Calculated properties

Within r²SCAN, an added Ni atom in a-ZnSnO3 (defect charge +2, energetically preferred site of each cell, arithmetic mean over cells) (remark: this method missed its lab check; a learned potential made the glass) is found to have a distance from Ni to its nearest atom of 1.96 Å. Interstitial Ni at the In core of the 90° Shockley partial in indium phosphide (InP) in F-43m (Burgers vector 1/6⟨112⟩, line along ⟨110⟩, glide plane (111), core structure: glide set, with the double-period reconstruction, one defect per 16.7 Å of line) was studied in r²SCAN, where its distance from Ni to its nearest atom (in the bulk, charge +1) equals 2.27 Å, its Löwdin charge of Ni (in the bulk, charge +1) equals 0.66 e and its Hirshfeld moment of Ni (in the bulk, charge +1) equals 0.64 μB. Ni on Si's site at the Si core of the Frank partial of vacancy type in SiC in P63mc (polytype 4H, Burgers vector b = 1/4[0001], line sense ⟨11-20⟩, fault lying in (0001), best core structure located, defects 12.3 Å apart along the core) was studied in r²SCAN, where its distance from Ni to its nearest atom (in the bulk, charge -1) equals 1.97 Å, its Löwdin charge of Ni (in the bulk, charge -1) equals 1.12 e and its Hirshfeld moment of Ni (in the bulk, charge -1) equals 1.58 μB. an added Ni atom in a-Y2Si2O7 (defect charge +3, energetically preferred site of each cell, arithmetic mean over cells) was studied in r²SCAN (remark: this method missed its lab check; a learned potential made the glass), where its distance from Ni to its nearest atom equals 1.85 Å.